DFT results

compound, case, theory, remark, result
TiCl2* dissociation into TiCl* and Cl* on the Si-terminated C49-TiSi2(021) surface (a < c < b), -, rev-vdW-DF2, this method puts whole depositions too far uphill, ΔE_rxn (species adsorbed separately) -0.32 eV
"P-doped SiGe (F-43m, 3.7×10²⁰ cm⁻³, 1.56% of Ge sites substituted)", "ordered alloy phase, periodic dopants in the neutral charge state, undoped r2SCAN lattice vectors, spin-orbit effects omitted", r²SCAN, the same calculation in HSE06 missed its lab check, calculated energy gap change of the dopant-free host with an equal number of excess electrons in a homogeneous neutralizing background -0.004 eV; optical effective mass of the undoped host with the same number of electrons added in a jellium background 0.333 mₑ; Drude plasma frequency of the pristine host with the same electron concentration and a uniform compensating background 1.23 eV